DFT results

A surface Ga atom (bonded to 4 O, and to O of the adsorbate; 2.3 Å below the adsorbate-free surface's top heavy atom) beside intact adsorbed MeOH on amorphous InGaZnO₄ with a surface OH density of 6.9 nm⁻² (coverage = 0.86/nm2) was studied in PBEsol ΔSCF on r²SCAN+rVV10 geometries (remark: its lab check passed, but had no case like this; one small patch, and a learned potential made the glass; the surface is metastable, as it has a lower form; its calibration, in a metal, may not carry over; at best metastable, as a reacted form is lower), where its Ga 2p3/2 binding energy (referenced to the vacuum level of the adsorbate-free surface, calibrated to one measured line) equals 1122.03 eV. Within HSE06 ΔSCF on r²SCAN+rVV10 geometries, a surface Ga atom (bonded to 5 O, and to N of the adsorbate; 1.7 Å below the adsorbate-free surface's top heavy atom) beside the adsorbed product of the step O-H* + Hf(NMe2)4 → O-Hf(NMe2)3* + HNMe2 on hydroxylated β-Ga₂O₃(010) surface with 5.8 terminal and 5.8 bridging OH groups per nm² (coverage = 0.73/nm2) (remark: its lab check passed, but had no case like this; its calibration, in a metal, may not carry over; the product may have lower forms) is found to have a Ga 2p3/2 binding energy (referenced to the vacuum level of the adsorbate-free surface, calibrated to one measured line) of 1122.26 eV. A surface Ga atom (bonded to 3 N, and to Br of the adsorbate; 0.1 Å above the adsorbate-free surface's top heavy atom) beside reacted HBr (split into Br (on Ga) and H (on N)) on clean (101̄0)-oriented GaN surface (coverage = 1.01/nm2) was studied in PBEsol ΔSCF on r²SCAN+rVV10 geometries (remark: its lab check passed, but had no case like this; its calibration, in a metal, may not carry over; other products may be lower), where its Ga 2p3/2 binding energy (referenced to the vacuum level of the adsorbate-free surface, calibrated to one measured line) equals 1122.04 eV. Within r²SCAN ΔSCF on r²SCAN+rVV10 geometries, a surface Ga atom (bonded to 3 As, and to C of the adsorbate; 0.1 Å below the adsorbate-free surface's top heavy atom) beside reacted InMe3 (split into C2H6In (on As) and CH3 (on Ga)) on clean (110)-oriented GaAs surface (coverage = 0.74/nm2) (remark: its lab check passed, but had no case like this; its calibration, in a metal, may not carry over; other products may be lower) is found to have a Ga 2p3/2 binding energy (referenced to the vacuum level of the adsorbate-free surface, calibrated to one measured line) of 1121.40 eV. Within r²SCAN ΔSCF on r²SCAN+rVV10 geometries, a Ga atom (in C2H6Ga; bonded to 2 C, and to 3 Ru of the surface) of the adsorbed product of the step GaMe3 → GaMe2* + Me* on bare Ru(0001) (coverage 0.99 per nm²) (remark: its lab check passed, but had no case like this; its calibration, in a metal, may not carry over; the product may have lower forms) is found to have a Ga 2p3/2 core-level binding energy relative to EF (calibrated against one experimental peak) of 1116.04 eV. A Ga atom (bonded to 3 C, and to Ni and 2 Al of the surface) of intact adsorbed GaEt3 on clean (110)-oriented NiAl surface (coverage = 1.08/nm2) was studied in PBEsol ΔSCF on r²SCAN+rVV10 geometries (remark: its lab check passed, but had no case like this; its calibration, in a metal, may not carry over; at best metastable, as a reacted form is lower), where its Ga 2p3/2 core-level binding energy relative to EF (calibrated against one experimental peak) equals 1115.95 eV. Within r²SCAN ΔSCF on r²SCAN+rVV10 geometries, a surface Ga atom (bonded to 3 Sb; 0.8 Å below the surface's top heavy atom; one of 6 alike) of clean (110)-oriented GaSb surface (remark: its calibration, in a metal, may not carry over; less sure, as electrons probably drifted into a level that the hole pulls down) is found to have a binding energy Eb of the gallium 2p3/2 level with respect to the vacuum level on a scale anchored to one measured peak of 1121.76 eV. A Ga atom (bonded to 3 N) of gaseous tris(dimethylamido)gallium (Ga(NMe2)3) (free molecule) was studied in PBEsol ΔSCF on r²SCAN+rVV10 geometries (remark: its lab check passed, but lacked some of these elements; its calibration, in a metal, may not carry over), where its binding energy Eb of the gallium 2p3/2 level with respect to the vacuum level on a scale anchored to one measured peak equals 1122.48 eV. Within r²SCAN ΔSCF on r²SCAN+rVV10 geometries, a Ga atom (in CH3Ga; bonded to C, and to 3 O of the surface) of reacted GaMe3 (split into CH3Ga (on O) and 2 × CH3 (on Al)) on bare α-Al2O3(0001) (coverage 0.73 per nm²) (remark: its lab check passed, but had no case like this; its calibration, in a metal, may not carry over; other products may be lower) is found to have a Ga 2p3/2 binding energy (referenced to the vacuum level of the adsorbate-free surface, calibrated to one measured line) of 1122.92 eV. Within HSE06 ΔSCF on r²SCAN+rVV10 geometries, a Ga atom (bonded to 3 C, and to N of the surface) of intact adsorbed GaMe3 on β-Si3N4(0001) with 6.0 NH2 and 6.0 NH per nm² (coverage 0.67 per nm²) (remark: its lab check passed, but had no case like this; its calibration, in a metal, may not carry over) is found to have a Ga 2p3/2 binding energy (referenced to the vacuum level of the adsorbate-free surface, calibrated to one measured line) of 1120.03 eV. Within r²SCAN ΔSCF on r²SCAN+rVV10 geometries, a Ga atom (bonded to 3 C, and to N of the surface) of intact adsorbed GaMe3 on bare AlN(10-10) (coverage 1.08 per nm²) (remark: its lab check passed, but had no case like this; partly dissociated, with a bond stretched by over 18%; its calibration, in a metal, may not carry over; at best metastable, as a reacted form is lower) is found to have a Ga 2p3/2 binding energy (referenced to the vacuum level of the adsorbate-free surface, calibrated to one measured line) of 1121.89 eV.